{"compound": "Pd8Ru", "space_group": "I4/mmm, No. 139", "method": "PET-OMat-S (machine-learned potential)", "lowest optical phonon frequency at Γ (imaginary shown as negative) [cm⁻¹]": 109.6}